Calculated properties

When Pd migration by the vacancy mechanism in Nb [Im-3m] (path: the lowest for long-range travel, on Nb's site, paired with a vacancy of Nb) is calculated with RPBE (remark: an unconfirmed saddle), the diffusion barrier is 1.04 eV.

When (Al, P) co-doped monoclinic HfO₂ (P21/c) with 9.38% Al and 9.38% P on the cation sites (stress-free, one quasi-random Hf26Al3P3O64 cell) is calculated with r²SCAN (remark: not checked against measurements), the mean high-frequency relative permittivity is 4.23.

We ran HSE06 on the point defect Tc_Ti in tetragonal SrTiO₃ [I4/mcm] (charge +1, spin 1, about C1 symmetry, nucleus: O with 1 Tc at 1.97 Å, 1 Ti at 1.99 Å and 2 Sr at 2.69 to 2.70 Å, 1.97 Å from the atom with the most spin) (remark: some of the distortion may be the host's own) and found that its smallest-magnitude principal value of the ¹⁷O hyperfine tensor is -5.67 MHz, its principal component of A(¹⁷O) with the second-largest magnitude is -6.55 MHz, its ¹⁷O principal hyperfine coupling constant (largest in magnitude) is 7.18 MHz and its A_iso^core(¹⁷O) is 6.18 MHz.

We ran r2SCAN-D4/SMD//B3LYP-D4 on the aqueous cleavage of the Si-H bond of Si-H at a corner of a ten-atom cage cut from silicon and capped with H, as on a (111) face (a cluster model of silicon) by F⁻ with NH4⁺ (3 further explicit waters, etchant at 1 mol/L, its parts already together, associative path) (remark: this method missed its lab check; the change with temperature is unreliable) and found that its log10 of the pseudo-first-order Eyring rate constant per bond in s⁻¹ at 80 °C and 1 mol/L preassociated etchant is -6.2.

We ran r²SCAN on Beᵢ migration in molybdenum silicide (MoSi₂) [I4/mmm] and found that its net Bader charge of the Be atom in the transition state is 1.47 e, its local magnetic moment on Be in the transition state is 0 μ_B, its relaxation volume at the saddle point is 13.4 Å3, its closest Be-Si contact in the saddle-point configuration is 1.88 Å and its closest Be-Mo contact in the saddle-point configuration is 2.13 Å.

When one H2 molecule in LaAlO₃ in the amorphous state (at one cell's bottleneck, in a ring of 2 Al, 2 La and 4 O atoms, centred 1.79 Å from the nearest atom of the undisturbed glass, closest contact H to O 1.81 Å, at the transition state) is calculated with r2SCAN+rVV10 (remark: a learned potential made the glass; for the intact gas, which may also react with the glass), the net charge of the molecule from Bader analysis is -0.06 e, the intramolecular bond length is 0.750 Å, the maximum displacement magnitude among the glass matrix atoms is 0.40 Å and the strain energy stored in the glass is 0.41 eV.

When a freestanding 3.89-nm-thick (010)-oriented thin film of hafnium silicide (HfSi₂) [Cmcm] (26 atomic layers, both faces Si-terminated and cut 2.10 Å above the next Hf layer, 300 K, current along [001]) is calculated with PBEsol on rescaled r2SCAN geometries (remark: not checked against measurements), the ballistic-limit G/W (chemical potential shift Δμ = -0.2 eV) is 20.3 G₀/nm, the ballistic-limit G/W (chemical potential shift Δμ = -0.1 eV) is 19.9 G₀/nm, the ballistic-limit G/W (chemical potential shift Δμ = +0.1 eV) is 21.0 G₀/nm and the ballistic-limit G/W (chemical potential shift Δμ = +0.2 eV) is 22.9 G₀/nm.

When gaseous Ga(MeCp)Me2 (name: dimethyl(methylcyclopentadienyl)gallium) is calculated with G0W0@ωB97X-D3(BJ)//ωB97X-D3(BJ) (remark: not checked against measurements), the electron binding energy of occupied level 8, numbered downward from the highest with degenerate levels taken together is 13.7 eV, the electron binding energy of occupied level 9, numbered downward from the highest with degenerate levels taken together is 14.0 eV, the electron binding energy of occupied level 10, numbered downward from the highest with degenerate levels taken together is 14.5 eV, the electron binding energy of occupied level 11, numbered downward from the highest with degenerate levels taken together is 14.7 eV, the electron binding energy of occupied level 12, numbered downward from the highest with degenerate levels taken together is 16.4 eV and the electron binding energy of occupied level 13, numbered downward from the highest with degenerate levels taken together is 17.4 eV.

When a C atom (in C2H6Al; bonded to 3 H and Al; C-Al 1.97 Å) of the adsorbed product of the step O-H* + AlMe3 → O-AlMe2* + CH4 on hydroxylated (001) surface of anatase TiO₂ with 4.7 terminal OH groups per nm² (coverage 0.78 per nm²) is calculated with PBEsol ΔSCF on r2SCAN+rVV10 geometries (remark: not checked against measurements; the real surface's full reconstruction is left out; the product may have lower forms), the shift in C 1s binding energy from that of C bonded to 3 H and Al in gaseous trimethylaluminum (TMA) is -1.09 eV.

When N on O's site near the interface of amorphous Al2O3 on amorphous InGaZnO4 (6.6 Å into the amorphous InGaZnO4 from interface 2) is calculated with HSE06 (remark: one site in one model; the glass itself may hold the carrier; includes a wider rearrangement of the stack; an unsure charge correction; this method missed its lab check), the (+5/-1) charge transition level above the VBM of amorphous InGaZnO₄ is 2.03 eV.

We ran LDA on (Zn, Sn) co-doped layered hexagonal GaN with 25% Zn and 25% Sn on the cation sites, layers held flat (stress-free, one quasi-random Ga24Zn12Sn12N48 cell) (remark: not checked against measurements) and found that its energy referenced to the wurtzite polymorph is 349.0 meV per formula unit.

When an O vacancy holding one H in amorphous Sn-Zn oxide (Sn:Zn = 1:1) (charge +1, with H bonded to Sn at 1.74 Å, and 2.65 Å from the nearest O) is calculated with r²SCAN (remark: a learned potential made the glass; this method's wavenumbers just missed their lab check), the wavenumber of the stiffest harmonic H mode is 1753 cm-1 and the Bader atomic charge of H is -0.37 e.

We ran PBEsol on rescaled r2SCAN geometries on one fluorine atom introduced into the amorphous WN structure (in one cell, at the most stable site, with nearby atoms W 2.22, W 2.25, W 2.26, N 2.48 Å away, without zero-point energy) (remark: not checked against measurements; a cell of the glass isn't fully settled; a most stable site has a host atom moved to another place, and a lower one may have been missed; a learned potential made the glass) and found that its dissolution energy per atom from gaseous F₂ at the most stable site is -2.60 eV.

We ran HSE06 on the Lu_Hf–Si_Hf pair in monoclinic HfO₂ [P2₁/c] (charge 0, spin 1/2, about C1 symmetry, nucleus: O with 3 Hf at 2.05 to 2.12 Å, 2.72 Å from the atom with the most spin) (remark: a lower, rearranged state exists) and found that its a_iso(¹⁷O) is -3.59 MHz, its electron–nuclear dipolar coupling constant T for ¹⁷O (A∥ = A_iso + 2T) is -2.74 MHz, its eQV_zz/h at the ¹⁷O nucleus is -0.74 MHz, its η_EFG is 0.71, its local spin population from Voronoi analysis is 0.015 electrons and its s contribution to the site's PAW-sphere spin magnetisation is 0.001 electrons.

When the reaction O-H* + Si(OMe)4 → O-Si(OMe)3* + MeOH (first ligand exchange) on α-cristobalite SiO₂(101) at a hydroxyl coverage of 4.9 nm⁻² (one OH per silanol Si) (1.63 nm² cell) is calculated with HSE06-D3(BJ)//r2SCAN+rVV10, the calculated HOMO–LUMO gap of the thin slab before reaction (including surface states) is 7.75 eV, the energy of the slab's highest occupied state with respect to vacuum prior to reaction is -9.20 eV, the E_LUMO of the slab vs. vacuum (before the step) is -1.44 eV, the calculated thin-slab Eg at the TS including surface states is 7.17 eV, the calculated thin-slab Eg including surface states after reaction and desorption of any gaseous byproduct is 7.27 eV and the highest occupied level of the slab relative to the vacuum level after the reaction and removal of any gaseous product is -8.18 eV.

We ran r²SCAN on an O vacancy near the interface of amorphous La2O3 on amorphous HfO2 (1.2 Å into the amorphous HfO2 from interface 2, at a site bonded to 3 Hf + 1 La, Fermi level at the VBM of amorphous La2O3, against O2 molecules) (remark: one site in one model; not checked against measurements) and found that its E_f (q = +1) is 3.31 eV and its E_f (q = 0) is 6.52 eV.